| Crystal | System | Theory | Remark | Result |
|---|---|---|---|---|
| formation of adsorbed 1,3-cyclohexadiene and H* from cyclo[CH2CH2CH2CHCHCH]* on Ru(10-15) | chd: 1,3-cyclohexadiene | harmonic transition-state theory on r2SCAN+rVV10//rev-vdW-DF2 | the same calculation in rev-vdW-DF2 missed its lab check on barriers | lg(k_fwd/s⁻¹) at 200 °C 12.6; lg(k_fwd/s⁻¹) at 300 °C 12.7; lg(k_fwd/s⁻¹) at 400 °C 12.8; log10 k_b (s⁻¹ per site, unit coverages) at 300 °C 6.5 |
| MoO2Br2* → MoOBr2* + O* on Mo(110) with 8.0 × 10¹⁴ O atoms/cm² present beforehand | 1.12 nm² cell | harmonic transition-state theory on optB88-vdW//rev-vdW-DF2 | the same calculation in rev-vdW-DF2 missed its lab check on clean surfaces' barriers; the layer rearranges into a higher form than its reference, and a lower one may exist; it may split as it lands; the barrier may be far too high, as the path may not begin at the reactant's lowest pose; the saddle has no imaginary mode on a rigid slab | lg(k_fwd/s⁻¹) at 200 °C 7.7; lg(k_fwd/s⁻¹) at 300 °C 8.6; lg(k_fwd/s⁻¹) at 400 °C 9.2 |
| reaction Ta((CH3)3CN)(N(CH3)2)2(NH)* → Ta((CH3)3CN)(N(CH3)2)2* + NH* on N-terminated ε-TaN(10-11) | - | harmonic transition-state theory on optB88-vdW//rev-vdW-DF2 | the same calculation in rev-vdW-DF2 missed its lab check on barriers | lg(k_fwd/s⁻¹) at 200 °C 4.7; lg(k_fwd/s⁻¹) at 300 °C 6.0; lg(k_fwd/s⁻¹) at 400 °C 6.8; log10 k_b (s⁻¹ per site, unit coverages) at 300 °C -4.2 |
| dissociation step *CCCCC → *CCC + *C2 on the (211) facet of Rh | - | harmonic transition-state theory on optB88-vdW//rev-vdW-DF2 | the same calculation in rev-vdW-DF2 missed its lab check on barriers | lg(k_fwd/s⁻¹) at 200 °C 4.7; lg(k_fwd/s⁻¹) at 300 °C 6.3; lg(k_fwd/s⁻¹) at 400 °C 7.4; log10 k_b (s⁻¹ per site, unit coverages) at 300 °C -0.9 |
| the reaction MoO(NH2)* → MoO(NH)* + H* on Mo/N-terminated β-Mo2N(001) | - | harmonic transition-state theory on RPBE//rev-vdW-DF2 | the program warned about an electronic state | lg(k_fwd/s⁻¹) at 200 °C 2.3; lg(k_fwd/s⁻¹) at 300 °C 4.2; lg(k_fwd/s⁻¹) at 400 °C 5.6; log10 k_b (s⁻¹ per site, unit coverages) at 300 °C 2.7 |
| the reaction CHNH* → CH* + NH* on Al-terminated θ-CuAl2(001) | - | harmonic transition-state theory on rev-vdW-DF2 | this method missed its lab check on barriers | lg(k_fwd/s⁻¹) at 200 °C 3.0; lg(k_fwd/s⁻¹) at 300 °C 4.7; lg(k_fwd/s⁻¹) at 400 °C 6.0; log10 k_b (s⁻¹ per site, unit coverages) at 300 °C -7.8 |
| the reaction CCHCHCHC* → CCHCHCC* + H* on Al/Co-terminated CoAl(110) | - | harmonic transition-state theory on rev-vdW-DF2 | this method missed its lab check on barriers | lg(k_fwd/s⁻¹) at 200 °C -4.7; lg(k_fwd/s⁻¹) at 300 °C -1.6; lg(k_fwd/s⁻¹) at 400 °C 0.7; log10 k_b (s⁻¹ per site, unit coverages) at 300 °C -0.3 |
| the reaction Co(Cp)* + O* → Co* + cyclo[CH(O)CHCHCHCH]* on Co(0001) | - | harmonic transition-state theory on optB88-vdW//rev-vdW-DF2 | the same calculation in rev-vdW-DF2 missed its lab check on barriers; the saddle is only one stage's, and another may be higher; a lower path, on which other bonds change too, may exist; DFT didn't follow the whole path | log10 of the site-normalized forward rate constant in s⁻¹ at unit coverages, 200 °C -12.6; log10 of the site-normalized forward rate constant in s⁻¹ at unit coverages, 300 °C -8.3; log10 of the site-normalized forward rate constant in s⁻¹ at unit coverages, 400 °C -5.3; log10 k_b (s⁻¹ per site, unit coverages) at 300 °C 4.8 |